Calculated properties

vdW-DF2 predicts that Cl2 adsorbed on the clean Si-Co-Si-terminated CoSi2(111) surface (coverage 0.91 per nm², reacted: split into 2 × Cl (on Co and Si), 1 Cl-Cl bond opened) (remark: may include a relaxation of the slab itself) has a shortest Cl(adsorbate)-Si(surface) bond length of 2.13 Å.
r2SCAN+rVV10 gives atomic Cl adsorbed on bare 4H-SiC(11-20) (coverage 0.93 per nm²) a shortest Cl(adsorbate)-Si(surface) bond length of 2.06 Å.
rev-vdW-DF2 gives atomic Cl adsorbed on Si-terminated hexagonal MoSi2(10-11) a shortest adsorbate-to-substrate Cl–Si bond distance of 2.23 Å and a shortest adsorbate-to-substrate Cl–Mo bond distance of 2.60 Å.